Calculated properties

r2SCAN + SOC gives K5InBr6 (space group C2/m) a valence-band spin-splitting energy of 0.00 meV, an α (VB spin splitting) of 0.00 eV Å, a spin splitting of the conduction band of 0.00 meV and a spin-splitting coefficient αCB of 0.00 eV Å. r2SCAN + SOC gives K2Tl2CdCl6 (space group C2/m) a valence-band spin-splitting energy of 0.00 meV, an α (VB spin splitting) of 0.00 eV Å, a spin splitting of the conduction band of 0.00 meV and a spin-splitting coefficient αCB of 0.00 eV Å. r2SCAN + SOC gives KMgAuSe2 (space group Cmme) a valence-band spin-splitting energy of 0.00 meV, an α (VB spin splitting) of 0.00 eV Å, a spin splitting of the conduction band of 0.00 meV and a spin-splitting coefficient αCB of 0.00 eV Å. r2SCAN + SOC gives In2F3 (space group C2/m) a valence-band spin-splitting energy of 0.00 meV, an α (VB spin splitting) of 0.00 eV Å, a spin splitting of the conduction band of 0.00 meV and a spin-splitting coefficient αCB of 0.00 eV Å. r2SCAN + SOC gives Cu2ZnSiTeS3 (space group Cm) a valence-band spin-splitting energy of 7 meV, a spin splitting of the conduction band of 0.00 meV and a spin-splitting coefficient αCB of 0.22 eV Å. r2SCAN + SOC predicts that K2Al(CO3)(PO4) (space group P21/m) has a valence-band spin-splitting energy of 0.00 meV, an α (VB spin splitting) of 0.00 eV Å, a spin splitting of the conduction band of 0.00 meV and a spin-splitting coefficient αCB of 0.00 eV Å. r2SCAN + SOC gives C8H5ClN2O2 (space group P2_1/c) a valence-band spin-splitting energy of 0.00 meV, an α (VB spin splitting) of 0.00 eV Å, a spin splitting of the conduction band of 0.00 meV and a spin-splitting coefficient αCB of 0.00 eV Å. r2SCAN + SOC gives C12H12CdCl2N4 (space group P-1) a valence-band spin-splitting energy of 0.00 meV, an α (VB spin splitting) of 0.00 eV Å, a spin splitting of the conduction band of 0.00 meV and a spin-splitting coefficient αCB of 0.00 eV Å. r2SCAN + SOC predicts that C11H15N3O4S (space group P-1) has a valence-band spin-splitting energy of 0.00 meV, an α (VB spin splitting) of 0.00 eV Å, a spin splitting of the conduction band of 0.00 meV and a spin-splitting coefficient αCB of 0.00 eV Å. r2SCAN + SOC predicts that Na2ZnH4 (space group Pnma) has a valence-band spin-splitting energy of 0.00 meV, an α (VB spin splitting) of 0.00 eV Å, a spin splitting of the conduction band of 0.00 meV and a spin-splitting coefficient αCB of 0.00 eV Å. r2SCAN + SOC predicts that C8H14N4O4S2Zn (space group C2/c) has a valence-band spin-splitting energy of 0.00 meV, an α (VB spin splitting) of 0.00 eV Å, a spin splitting of the conduction band of 0.00 meV and a spin-splitting coefficient αCB of 0.00 eV Å. r2SCAN + SOC gives Rb5PTe (space group P4/mmm) a valence-band spin-splitting energy of 0.00 meV, an α (VB spin splitting) of 0.00 eV Å, a spin splitting of the conduction band of 0.00 meV and a spin-splitting coefficient αCB of 0.00 eV Å.